Compound & Case & Method & Remark & Free-surface segregation energy, ΔE_seg^FS, relative to substitutional solute in bulk W, for the lowest-energy site on either fracture surface (negative = segregation favored) [eV] \\
\hline
Al solute atom in the [001]-tilt Σ5 (210) symmetric grain boundary of bcc W & one solute atom per 0.90 nm² & r²SCAN & not checked against measurements & -2.04 \\